First-principles data

- Mo$_2$NbW (No. 216), Zr substituting for W, 1 of 8 replaced: DFT-PBEsol density of states N(E) averaged over approximately E$_F$ ± 0.4 eV 0.535 states/eV per atom